Calculated properties

[PBEsol] Sn4S5Te3 (Cm): volume = 26.4 Å³/atom